Simulation summary

When AgInZrSe3 (space group P21/m) is calculated with AM05 (remark: doubtful: it includes the strain energy of another functional's geometry), the ΔEf is -0.79 eV/atom.
When Ca2RuIrGaSi (space group Pmm2) is calculated with r2SCAN, the longest Ca–X distance (X = first-shell neighbor) is 3.538 Å.
We ran HSE06 on MgGeSe2 (space group P6_3mc) (on the lattice of MgGeS2) and found that its computed bandgap energy is 1.50 eV.
When Al3GaC2O2 (space group Fmm2) (-1.6% uniaxial strain along [010]) is calculated with PBEsol (remark: doubtful), the relative permittivity εr (electronic contribution, averaged over directions) is 5.778 and the long-wavelength refractive index n∞ averaged over polarisation directions is 2.404.
When MgZr3 (space group P-6m2) is calculated with HSE06, the ΔEf is 0.07 eV/atom.
We ran PBEsol on NiAs-type BaO (space group P63/mmc) (-1.2% uniaxial strain along [1-100]) and found that its static relative permittivity is 26.1. As measured, unstrained BaO (rocksalt, Fm-3m) has a static permittivity of 34.
We ran HSE06 on Ta3B2 (space group P4/mbm) (remark: doubtful: it includes the strain energy of another functional's geometry) and found that its ΔEf is -0.80 eV/atom.
When K6O2S (space group P-31m) is calculated with r2SCAN, the V/N is 30.7 Å3/atom.
When Cs2Pd2PtSe4 (space group Fmmm) (+0.75% biaxial strain in the (010) plane) is calculated with r2SCAN+D3(BJ), the V/N is 28.6 Å3/atom.
We ran HSE06 on Ag2TiS3 (space group Cmc2_1) and found that its computed bandgap energy is 1.23 eV.
We ran PET-MAD-S 1.6 (machine-learned potential) on MnP-type PdSn and found that its lowest zone-center optical phonon frequency (negative if imaginary) is 70.68 1/cm.
We ran SevenNet-l3i5 (machine-learned potential) on ZrWCoSi2 (space group I-4m2) (-3% biaxial strain in the (110) plane) and found that its V/N is 15.1 Å3/atom.
We ran r2SCAN on VCr3B2 (space group Fmm2) (-0.8% uniaxial strain along [001]) and found that its lattice parameter a is 4.307 Å, its b lattice parameter is 7.324 Å, its c is 7.217 Å, its ρ_calc is 6.668 g/cc, its average nearest-neighbor distance is 2.179 Å and its shortest B–X distance (X in the first shell) is 2.154 Å.
We ran LDA+SOC on IrRhCdPb (space group F-43m) (remark: without LO-TO splitting) and found that its ω_max(Γ) is 167 1/cm.
When SrCaTi2O6 (space group Imm2) is calculated with HSE06, the V/N is 11.5 Å3/atom.
When Zr2Si (space group I4/mcm) (+1.6% biaxial strain in the (001) plane, other dimensions held) is calculated with SCAN, the computed bandgap energy is 0.00 eV. In the lab, unstrained Zr2Si (tetragonal, I4/mcm) shows a band gap of 0 eV (metallic, no gap).
When SrFeIrSe6 (space group P312) is calculated with LDA, the electronic density of states near the Fermi level (within about 0.2 eV) is 0.484 states/eV per atom, the DOS spin polarization near EF is -19.67 % and the largest local spin magnetic moment μ_spin is 0.391 μB.
We ran evGW0@r2SCAN on Ca4Cd2SbAsBi2 (space group Cm) (on the lattice of Ca4Zn2SbAsBi2) and found that its computed bandgap energy is 0.92 eV.
We ran SCAN+rVV10 on LuZnAl (space group Imma) and found that its ΔEf is -0.48 eV/atom.
When Na2InAsI6 (space group R3) is calculated with PBEsol, the ΔEf is -0.82 eV/atom.
When Sr2PI (space group P-3m1) (on the lattice of Ba2PI) is calculated with HSE03, the computed bandgap energy is 1.94 eV.
When GaScInN3 (space group P2/m) is calculated with PBEsol, the computed bandgap energy is 0.00 eV.
When InAlO3 (space group R3m) is calculated with PET-OMat-S (machine-learned potential), the stiffness matrix element C44 is 102.3 GPa, the Poisson's ratio from the Hill-averaged bulk and shear moduli is 0.294, the speed of sound (longitudinal, polycrystalline) is 7.279 km s⁻¹, the polycrystalline transverse sound velocity is 3.928 km s⁻¹ and the Debye temperature derived from elastic moduli is 582.8 K.
When MoCdInF6 (space group P312) is calculated with GW (G0W0@r2SCAN), the computed bandgap energy is 3.96 eV.